{"compound": "Ni4Zn", "space_group": "I4/m", "method": "r2SCAN", "n(Ni 3d) per atom summed over filled states": 8.9, "barycentre of the filled part of the Ni 3d band referenced to the Fermi energy [eV]": -2.10, "n(Zn 3d) per atom summed over filled states": 10, "barycentre of the filled part of the Zn 3d band referenced to the Fermi energy [eV]": -7.43}
{"compound": "HgMnGa4S8", "space_group": "P-4", "method": "r2SCAN shifted to the HSE06 gap", "real part of the refractive index at 589 nm with the electric field perpendicular to c": 2.48, "refractive index along the c axis at 589 nm": 2.45}
{"compound": "Zr4C2S", "space_group": "R-3m", "method": "r2SCAN", "imaginary dielectric function ε2 (interband only) at 3 eV": 11, "imaginary dielectric function ε2 (interband only) at 5 eV": 9.5}
{"compound": "CrCm2O6", "space_group": "C2/c", "method": "r2SCAN", "E_form [eV atom⁻¹]": -2.88}
{"compound": "W2Ru5Ir", "space_group": "Amm2", "method": "r2SCAN", "elastic stiffness C44 [GPa]": 191, "elastic stiffness C55 [GPa]": 189, "elastic stiffness C66 [GPa]": 188}
{"compound": "Sr2CaSnSe4", "space_group": "P2/m", "method": "r2SCAN+rVV10", "electron effective mass [m0]": 0.42}
{"compound": "VPO4·H2O", "space_group": "C2/c", "method": "r2SCAN+U", "electron effective mass [m0]": 4.60}
{"compound": "Ce2Te5", "space_group": "Cmcm", "method": "r2SCAN+rVV10", "μ_0M_s [T]": 0.098, "spin polarisation P(EF) [%]": 48}